α-cristobalite SiO2(101) with 4.9 OCH3 per nm², etch step (*O)3Si(OCH3) + HF(g) + HF(g) → (*O)2SiF(OCH3) + *OH + HF(g) (HF breaking the Si-O back bond, with a second HF as the proton's relay), 1.63 nm² cell | transition-state theory on rev-vdW-DF2//r2SCAN+rVV10 (remark: r2SCAN+rVV10 missed its lab check on barriers; the products lie above the transition state) | log10 of the rate constant in s⁻¹ for passage from the adsorbed state through the TS at 25 °C: -6.8 | log10 of the rate constant in s⁻¹ for passage from the adsorbed state through the TS at 250 °C: 0.8 | log10 of the rate constant in s⁻¹ for passage from the adsorbed state through the TS at 600 °C: 4.7
AlN(10-10) surface with every topmost Al capped by one NH$_{2}$ and every topmost N by one H, W atom (in F5W; bonded to 5 F, and to 2 N of the surface) of reacted WF6 (split into F5H2NW (with NH2 from the slab, on N) and F (on Al)), coverage 1.08 per nm² | r2SCAN ΔSCF on r2SCAN+rVV10 geometries (remark: its lab check passed, but had no case like this; its calibration, in a metal, may not carry over; other products may be lower; less sure, as electrons probably drifted into a level that the hole pulls down; functionals disagree widely; less sure for a transition metal in a compound) | W 4f7/2 binding energy (referenced to the vacuum level of the adsorbate-free surface, calibrated to one measured line): 41.02 eV
TiN/o-HfO$_{2}$/TiN stack in short circuit ((001)-oriented Pca2_1 film, Ti-terminated (111) electrodes), 8 cation planes thick, rock-salt TiN strained to fit the film, abrupt single-domain model, polarization counted from cubic fluorite, with 1 O removed for each outermost cation at its top interface | RPBE on r2SCAN+rVV10 geometries (remark: not checked against measurements; electrons in the film probably pin an interface's barrier) | ferroelectric modulation of the two-interface mean electron barrier (P↑ minus P↓): -0.59 eV
Si2N2O (Cmc21), Ti on Si's site, net spin 0 μB at charge 0 and 1 μB at charge -1 | DD-r2SCAN (remark: such values missed their lab check) | vertical emission energy for recombination of a conduction band electron with the defect in charge state 0: 2.06 eV | vertical photoionization energy for electron emission from charge state -1: 4.15 eV | vertical emission energy for radiative capture of a hole by the defect in charge state -1: 3.90 eV | vertical optical ionization energy, hole to the valence band, initial charge state 0: 5.98 eV
monoclinic HfO$_{2}$ (P2$_{1}$/c), complex of a Si substitutional on Hf and a Lu substitutional on Hf, charge 0, spin 1/2, about C1 symmetry, nucleus: Si with 5 O at 1.67 to 1.84 Å, part of the defect, 2.95 Å from the atom with the most spin | r2SCAN on HSE06 geometries (remark: a lower, rearranged state exists) | integrated spin magnetization in the atom's Voronoi volume: -0.005 electrons
near-interface V_Ga-H defect in a pseudomorphic Al$_{0.25}$Ga$_{0.75}$N/GaN(0001) heterostructure, 4.2 Å into the Al0.25Ga0.75N from interface 1, the Ga face, (0001), of GaN against Al0.25Ga0.75N | r2SCAN meta-GGA (remark: one site in one model; not checked against measurements) | binding energy (positive if bound) relative to interstitial H 5.0 Å into the Al0.25Ga0.75N (Fermi level at mid-gap of GaN): 3.60 eV | binding energy (positive if bound) relative to interstitial H 5.0 Å into the Al0.25Ga0.75N (Fermi level at the CBM of GaN): 3.93 eV
C1 Ta1 (Fm-3m), vacancy-mediated migration of La, on Ta's site, paired with a vacancy of Ta, rich limits set by the pure elements or spontaneous vacancies, ignoring other compounds | optB86b-vdW on r2SCAN geometries (remark: the same calculation in r2SCAN missed its lab check; diffusion in real samples may be far faster) | Q with thermal equilibrium vacancies (Ta-rich limit): 8.09 eV | Q with thermal equilibrium vacancies (C-rich limit): 7.49 eV
the reactant complex of the gas-phase protolysis Cu(P(CH3)3)(acac) + CH3OH → Cu(P(CH3)3)(CH3O) + Hacac, singlet; Hacac: acetylacetone (enol), acac: acetylacetonate | ωB97X-D3(BJ) | d(Cu–O) for the bond broken by the reaction: 1.97 angstrom | Cu–O Mayer BO (bond cleaved in the reaction): 0.75 | d(H–O) for the bond broken by the reaction: 0.98 angstrom | H–O Mayer BO (bond cleaved in the reaction): 0.94 | r_Cu–O (bond formed during the reaction): 3.57 angstrom | Mayer bond order for the copper–oxygen bond established in the course of the reaction: 0.00
H-terminated Ge(110) (one H per surface Ge atom), etch step F2(g) → F (on the site's neighbour Ge) + F (on the site's own Ge), with the surface's Ge-Ge (the named bond) parted (the first reaction of F2 near the Ge-Ge chain bond of (*Ge)(*GeH)2GeF), 1.36 nm² cell | r2SCAN+rVV10 | change in outward dipole moment per cell from the initial surface to the adsorbed products: -0.11 e Å
clean Al(110), recoil ejection of Al from the surface, kick along the outward normal to the Al atom, which has 11 Al-Al bonds to the surface and lies 1.28 Å below the highest atom, 0.90 nm² cell at 0 K, one trajectory after a recoil of 5.462 eV | r2SCAN molecular dynamics | PE gain (t = 8.59 fs): 0.40 eV | PE gain (t = 17.82 fs): 0.92 eV | PE gain (t = 25.88 fs): 0.95 eV | PE gain (t = 35.66 fs): 0.93 eV | PE gain (t = 43.9 fs): 1.20 eV | PE gain (t = 54.2 fs): 1.74 eV
HfSi2 (Cmcm), free-standing 0.55 nm thick (001) film, 3 atomic layers, 300 K, current along [100] | r2SCAN meta-GGA (remark: not checked against measurements) | ballistic conductance per unit width G/W: 5.52 G₀/nm | ballistic Landauer conductance per cross-sectional area G/A: 0.784 ×10¹⁵ S/m² | ballistic conductance per area normalized to the bulk value: 2.15 | electrical conductivity normalized to the bulk value for the same constant relaxation time: 1.93
Si(001)-(2×1) with no spectator adsorbates around the reaction site, reaction AsH* → As* + H* (decomposition of an adsorbed fragment; the group's H moves to a surface Si atom that is two bonds from its site) bridging the two atoms of one dimer (Si and Si), 2.36 nm² cell | transition-state theory on HSE06-D3(BJ)//r2SCAN+rVV10 (remark: r2SCAN+rVV10 missed its lab check on barriers; a spin crossing wasn't calculated; the path was followed in a higher electronic state) | log10 of the rate coefficient for crossing the barrier, in s⁻¹, at 400 °C: 7.1 | log10 of the rate coefficient for crossing the barrier, in s⁻¹, at 600 °C: 8.4 | log10 of the rate coefficient for crossing the barrier, in s⁻¹, at 800 °C: 9.2 | log10 of the rate coefficient for crossing the barrier, in s⁻¹, at 1000 °C: 9.8
pristine GaN(10-10), surface Ga atom (bonded to 3 N, and to W of the adsorbate; 0.1 Å above the adsorbate-free surface's top heavy atom) beside reacted W(CO)6 (split into C6O5W (on Ga and N) and O (on Ga)), coverage 1.01 per nm² | r2SCAN+rVV10 (remark: other products may be lower) | smallest bond length d(Ga–N): 1.93 angstrom | maximum bond distance r$_{max}$(Ga–N): 1.99 angstrom | Ga–W bond length to the adsorbate: 2.90 angstrom
gas-phase conversion of ReF$_{6}$ to Re(CH$_{3}$O)F$_{5}$ via protonolysis by CH$_{3}$OH with release of HF | ωB97X-D3(BJ) | Δ‡S at 298 K and 1 bar (doublet PES, referenced to separated reactants): -167.0 J/(mol K) | vibrational zero-point component of Δ‡H on the doublet PES referenced to the separated reactants: 2.8 kJ mol⁻¹
Si$_{0.5}$Ge$_{0.5}$(100)-2×1 with one F saturating the dangling bond of each dimer atom, etch step F2(g) → F (on a further Si) + F (on the site's neighbour Ge and a further Ge), with the surface's Ge-Ge parted (the first reaction of F2 near the Si-Ge back bond of (*Ge)2(*GeF)SiF), at a site with one Si that starts bonded to F at 1.59, Ge at 2.38, Ge at 2.39 and Ge at 2.46 Å, 1.22 nm² cell | HSE06-D3(BJ)//r2SCAN+rVV10 (remark: not checked against measurements; one random arrangement of the alloy) | energy change on adsorption of the intact reactant (negative if bound): 0.01 eV | reaction energy from separated reactants to product: -5.06 eV
zinc-blende InP, Pt substitutional on In, charge +1, spin 1, about Cs symmetry, nucleus: Pt with 4 P at 2.32 to 2.36 Å, part of the defect and with the most spin | HSE06 hybrid DFT (remark: transition-metal guests' couplings missed their lab check; the ground state is unsure; much of the isotropic part may be the PAW potential's error; the orbital term is left out, and may be large) | ¹⁹⁵Pt hyperfine A-tensor eigenvalue closest to zero: -418 MHz | principal component of A(¹⁹⁵Pt) with the middle absolute value: -501 MHz | largest-magnitude principal value of the ¹⁹⁵Pt hyperfine tensor: -743 MHz | core contribution to the ¹⁹⁵Pt Fermi-contact term (A$_{1c}$): -422 MHz